{"formula": "amorphous form of InGaZnO₄", "case": "Ga atom (bonded to 5 O; 3.30 Å from the defect) at interstitial H (charge -1; as H on metal; nearest metals Zn at 1.7 Å, In at 1.9 Å, Zn at 2.7 Å, In at 2.9 Å and Ga at 3.3 Å)", "xc": "DFT-r2SCAN", "remark": "such values missed their lab check; a learned potential made the glass; usually not the lowest form at this charge; includes a lasting rearrangement of the glass", "quadrupole coupling C_Q of ⁷¹Ga [MHz]": 13.0, "field-gradient asymmetry η": 0.85}